First-principles data

* BaYMn2O6 (Fm-3m, cubic): r2SCAN calculated band gap E_g 0.00 eV
* Cr3VS6 (Imm2, orthorhombic): r2SCAN ρ 3.53 g cm⁻³, cohesive energy per atom 4.31 eV per atom
* La2NBr3 (Ibam, orthorhombic): r²SCAN+rVV10 ρ 5.42 g cm⁻³, cohesive energy per atom 5.18 eV per atom
* NaCu2O2 (Pnma, orthorhombic): a test of r²SCAN's magnetic order (no splitting calculated) mean altermagnetic spin-splitting energy calculated with the HSE06 hybrid functional 0.000 eV